DFT results

Formula; Space group; Functional; Volume [Å³/atom]
NaScZr2O6; I-42m; PBE; 12.8
SrSnHfZrO6; R3m; PBE; 14.7